Calculated properties

| Formula | Space group | System | Method | Calculated direct band gap [eV] |
|---|---|---|---|---|
| F6InTiTl(010) surface | Cm | 9.1 Å thick | hybrid DFT (HSE06) | 4.146 |